Calculated properties

With r2SCAN+rVV10, we obtain for a neutral Bi atom on Ge's site in Cl-covered Ge(001)-2×1 (1.28 nm² cell) (remark: this method missed its lab check; includes a rearrangement of the surface; other bonds change too; the dopant has lost some of that site's bonds) a ΔE_seg (L9 → L1, surface layer), <0 favourable of -0.85 eV.